Crystal  Space group  Theory  Result
HfVSe4  C2/m  r2SCAN+rVV10  single-layer total magnetization 1.17 μB per formula unit; layer thickness d (between outermost atomic centres) 3.18 Å; repeat distance per layer in the bulk 6.14 Å; min. interlayer contact length 3.61 Å
CoBr2  P-3m1  r2SCAN+U+rVV10  single-layer total magnetization 3 μB per formula unit; layer thickness d (between outermost atomic centres) 2.88 Å; relaxation strain of the exfoliated layer 0.0 %; repeat distance per layer in the bulk 6.10 Å; min. interlayer contact length 3.88 Å
NaMn<sub>3</sub>Br<sub>8</sub>  #12  r2SCAN+U+rVV10  single-layer total magnetization 14 μB per formula unit; layer thickness d (between outermost atomic centres) 3.13 Å; repeat distance per layer in the bulk 6.15 Å; min. interlayer contact length 3.74 Å
Cr2TiTe6  C2/m  r2SCAN+rVV10  single-layer total magnetization 5.41 μB per formula unit; layer thickness d (between outermost atomic centres) 3.50 Å; relaxation strain of the exfoliated layer -1.7 %; repeat distance per layer in the bulk 6.65 Å; min. interlayer contact length 3.90 Å
CrNbSe<sub>4</sub>S  #11  r2SCAN+rVV10  single-layer total magnetization 2.82 μB per formula unit; layer thickness d (between outermost atomic centres) 7.57 Å; repeat distance per layer in the bulk 8.23 Å; min. interlayer contact length 3.29 Å
Ni2WSe4  I-42m  r2SCAN+rVV10  single-layer total magnetization 2 μB per formula unit; layer thickness d (between outermost atomic centres) 2.67 Å; relaxation strain of the exfoliated layer 0.0 %; repeat distance per layer in the bulk 5.28 Å; min. interlayer contact length 3.79 Å
YNpCl6  C2  r2SCAN+rVV10  single-layer total magnetization 4 μB per formula unit; layer thickness d (between outermost atomic centres) 3.02 Å; repeat distance per layer in the bulk 5.82 Å; min. interlayer contact length 3.65 Å
ruthenium triiodide (RuI<sub>3</sub>)  #148  r2SCAN+rVV10  single-layer total magnetization 1 μB per formula unit; layer thickness d (between outermost atomic centres) 3.06 Å; relaxation strain of the exfoliated layer 0.6 %; repeat distance per layer in the bulk 6.39 Å; min. interlayer contact length 4.03 Å